Q: What does PET-MAD-S 1.6 (machine-learned potential) give for La2Rh2Ag (P2/m, no. 10) (+1.2% biaxial strain parallel to (001)) (remark: without LO-TO splitting)?
A: The maximum zone-center phonon frequency (no LO-TO splitting) is 166 1/cm.

Task: estimate the DFT-PBEsol result for Ta5Ru (C2/m) (+3% uniaxial strain along [010]).
Answer: density of states within about 0.2 eV of the Fermi energy 0.665 states/eV per atom, ΔE vs. the undeformed cell 10.54 meV/atom and uniaxial stress (+ tensile, − compressive) 6.612 GPa

Task: estimate the DFT-PBEsol result for HfRu2B2 (I4/mmm, no. 139) (under 4 GPa pressure).
Answer: average volume per atom 11.7 Å^3/atom

Task: estimate the WC result for rock-salt CsF (Fm-3m, no. 225).
Answer: computed band gap 5.42 eV
Measurements on CsF (Fm-3m) find a band gap of 10.0 eV.

Task: estimate the rMS-RPBEl result for ordered Cd0.5Zn0.5Au (P4/mmm, no. 123).
Answer: average volume per atom 17.2 Å^3/atom

Task: estimate the rMGGAC result for SrCdO2 (Pnma) (remark: doubtful).
Answer: mh* (harmonic average over directions) 1.508 mₑ

Task: estimate the DFT-HSE06 result for AuSb2 (Pnnm) (on the lattice of PdSb2) (remark: without LO-TO splitting).
Answer: maximum zone-center phonon frequency (no LO-TO splitting) 198 1/cm

Q: What does DFT-r2SCAN give for CrMn2Ni (P4/mmm, no. 123) (uniaxial strain ε = +1.5% along [100]) (remark: doubtful)?
A: The average volume per atom is 13.1 Å^3/atom.

Q: What does PET-OMat-S (machine-learned potential) give for CdSn3Te4 (P4/mmm, no. 123)?
A: The formation energy per atom is -0.29 eV atom⁻¹.

Task: estimate the DFT-HSE06 result for Sr2CuO3 (Immm, no. 71) (-1.2% biaxial strain parallel to (001)).
Answer: density of states within about 0.2 eV of the Fermi energy 0.089 states/eV per atom, ΔE vs. the undeformed cell 2.405 meV/atom and mean in-plane normal stress in the tension-positive convention -2.295 GPa

Q: What does SCAN give for TiVMoCu (F-43m, no. 216)?
A: The density of states within about 0.2 eV of the Fermi energy is 1.127 states/eV per atom and the avg. Fermi velocity vF is 2.772 10⁵ m/s.

Task: estimate the SCAN result for BaRuAs (P4/nmm, no. 129) (+2% biaxial (001) strain at constant perpendicular cell length).
Answer: density of states within about 0.2 eV of the Fermi energy 0.593 states/eV per atom